A free-standing 2D crystal of HfPtS2Te2 (uniaxial strain ε_xx = +1.5%, x ∥ shortest lattice vector) was studied in r2SCAN+rVV10 (remark: doubtful), where its density of states within about 0.2 eV of the Fermi level equals 0.251 states/eV per atom.
FeNi3B4 (Cm) (+1.5% shear, axes [010] and [001]) was studied in DFT-PBEsol, where its density of states within about 0.2 eV of the Fermi level equals 0.388 states/eV per atom, its spin polarisation near the Fermi level equals 19.43 %, its largest spin moment on one atom equals 0.432 μB, its energy relative to the unstrained cell equals 0.873 meV/atom and its shear stress equals 2.384 GPa.
W5Ta (Cmmm) was studied in DFT-PBE, where its density of states within about 0.2 eV of the Fermi level equals 0.413 states/eV per atom, its shear modulus (Hill average) equals 134.3 GPa and its Young's modulus (Hill average) equals 348.4 GPa.
TaNbS2Se2 (P-6m2) (keeping the TaReS2Se2 lattice) was studied in DFT-r2SCAN, where its density of states within about 0.2 eV of the Fermi level equals 0.818 states/eV per atom.
PtPdSn8 (C222) (+2% uniaxial strain along [100], other dimensions held) was studied in DFT-PBE, where its density of states within about 0.2 eV of the Fermi level equals 0.355 states/eV per atom, its energy relative to the unstrained cell equals 3.086 meV/atom and its uniaxial stress, positive in tension equals 1.999 GPa.
Within DFT-r2SCAN, MnCoPdNi (Pmm2) (under biaxial strain of +2% in the (010) plane) is found to have a density of states within about 0.2 eV of the Fermi level of 0.557 states/eV per atom, a mean Fermi velocity of 4.067 10⁵ m/s, a spin polarisation near the Fermi level of -51.69 % and a largest spin moment on one atom of 3.810 μB.
A free-standing 2D crystal of NbO2 (niobium(IV) oxide) was studied in DFT-PBEsol, where its density of states within about 0.2 eV of the Fermi level equals 0.750 states/eV per atom.
In experiments on unstrained MnZn3 (α), the ordered moment is 2.5 μB (for Mn, neutron diffraction). Within DFT-PBEsol, MnZn3 (P63/mmc) (+1% uniaxial strain along [1-100]) is found to have a density of states within about 0.2 eV of the Fermi level of 0.425 states/eV per atom, a spin polarisation near the Fermi level of -19.34 %, a largest spin moment on one atom of 3.020 μB, an energy relative to the unstrained cell of 0.460 meV/atom and a uniaxial stress, positive in tension of 1.077 GPa.
B19 TiPt (Pmma) was studied in WC, where its density of states within about 0.2 eV of the Fermi level equals 1.013 states/eV per atom and its mean Fermi velocity equals 3.384 10⁵ m/s.
TiTaC (P3m1) (keeping the TiMoC lattice) was studied in DFT-PBEsol, where its density of states within about 0.2 eV of the Fermi level equals 0.843 states/eV per atom and its mean Fermi velocity equals 2.990 10⁵ m/s.
TiTaRuCo5 (Pmm2) was studied in LAK, where its density of states within about 0.2 eV of the Fermi level equals 0.862 states/eV per atom.
GeSi3C6 (R3m) (P = 2 GPa) was studied in DFT-r2SCAN (remark: doubtful), where its density of states within about 0.2 eV of the Fermi level equals 0.162 states/eV per atom.
Within DFT-PBEsol, a free-standing 2D crystal of VS2 (vanadium(IV) sulfide) (ΔL/L_0 = +3% along the in-plane direction orthogonal to a shortest lattice vector, other dimensions clamped) (remark: doubtful) is found to have a density of states within about 0.2 eV of the Fermi level of 0.417 states/eV per atom.
LuCeSn6 (P4/mmm) was studied in DFT-PBE (remark: doubtful), where its density of states within about 0.2 eV of the Fermi level equals 1.074 states/eV per atom and its largest spin moment on one atom equals 0.673 μB.
Sc2GaBi3 (P-6m2) was studied in DFT-r2SCAN, where its density of states within about 0.2 eV of the Fermi level equals 0.618 states/eV per atom.
Within rev-vdW-DF2, MoSn2S6 (C2/m) is found to have a density of states within about 0.2 eV of the Fermi level of 0.455 states/eV per atom, a spin polarisation near the Fermi level of 40.85 % and a largest spin moment on one atom of 0.515 μB.